DFT results

With DFT-r2SCAN, we obtain for hexagonal close-packed zinc metal (remark: doubtful) a ⟨vF⟩ of 15.27 10⁵ m/s.
Calculations on B2 W0.5Mo0.5 (space group Pm-3m) with DFT-r2SCAN (remark: doubtful) yield a ⟨vF⟩ of 6.031 10⁵ m/s.
Calculations on ordered Ta0.5Nb0.5P (space group P4/mmm) with TPSS (remark: doubtful) yield a ⟨vF⟩ of 6.355 10⁵ m/s.
With DFT-PBE, we obtain for hcp elemental magnesium (space group P6_3/mmc) (remark: doubtful) a ⟨vF⟩ of 9.236 10⁵ m/s.
Calculations on β1-trinickel silicide (-1.6% uniaxial deformation along [110]) with DFT-PBEsol yield a ⟨vF⟩ of 1.704 10⁵ m/s, a Drude plasma energy ħω_p averaged over directions of 1.841 eV, a mean ρ0 × λ over crystal directions of 24.77 10⁻¹⁶ Ω m², an E_strain of 2.845 meV per atom and a uniaxial normal stress (compression negative) of -5.685 GPa.
Calculations on IrCuAl2 (space group P4/mmm) with DFT-PBEsol (remark: doubtful) yield a ⟨vF⟩ of 6.835 10⁵ m/s.
Calculations on metallic silver (6 GPa) with DFT-r2SCAN yield a ⟨vF⟩ of 14.91 10⁵ m/s.
Calculations on CsCl-type MgPd (+2% biaxial strain in (001), no Poisson relaxation) with DFT (LDA) (remark: doubtful) yield a ⟨vF⟩ of 6.316 10⁵ m/s.
Calculations on WNb (space group Pm-3m) with DFT-r2SCAN (remark: doubtful) yield a ⟨vF⟩ of 7.907 10⁵ m/s.
Calculations on CrB-type calcium monosilicide (2 GPa) with DFT-r2SCAN (remark: doubtful) yield a ⟨vF⟩ of 3.568 10⁵ m/s.
Calculations on Ag2CuIn (space group I-4m2) (constrained to the Ag2CuAl lattice) with DFT-PBEsol (remark: doubtful) yield a ⟨vF⟩ of 11.07 10⁵ m/s.
Calculations on hcp La (space group P63/mmc) (-1.5% biaxial strain in the (10-10) plane) with PBEsol+SOC (remark: doubtful) yield a ⟨vF⟩ of 2.917 10⁵ m/s.
Calculations on alpha-ditantalum carbide (space group P-3m1) ((0001) biaxial strain, ε = -1.2%) with DFT-r2SCAN (remark: doubtful) yield a ⟨vF⟩ of 4.709 10⁵ m/s.
Calculations on B2 cobalt monoaluminide (-2% uniaxial deformation along [001]) with optB86b-vdW (remark: doubtful) yield a ⟨vF⟩ of 2.863 10⁵ m/s.
With AM05, we obtain for MgGeP2 (space group P3m1) a ⟨vF⟩ of 2.555 10⁵ m/s.
Calculations on L11 PtCu (space group R-3m) (15 GPa) with DFT-PBE yield a ⟨vF⟩ of 7.970 10⁵ m/s, a Drude plasma energy ħω_p averaged over directions of 7.380 eV, a basal-plane Drude plasma energy ħω_p of 8.248 eV, a ħω_p,c of 5.227 eV, a mean ρ0 × λ over crystal directions of 7.833 10⁻¹⁶ Ω m² and an in-plane ρλ product of 6.403 10⁻¹⁶ Ω m².